| Compound | Case | Theory | Remark | Standard deviation of per-atom In 1s binding-energy shifts in the initial-state approximation [eV] | Minimum initial-state ΔBE(In 1s) referenced to the average BE [eV] | Largest positive deviation of the initial-state In 1s core-electron binding energy (CEBE) from its mean over the atoms [eV] |
|---|---|---|---|---|---|---|
| amorphous In-Ga-Zn oxide (In:Ga:Zn = 3:1:1) | 42 In atoms, defect-free, quenched sample 6 | DFT-r2SCAN | not checked against measurements; a learned potential made the glass | 0.22 | -0.45 | 0.51 |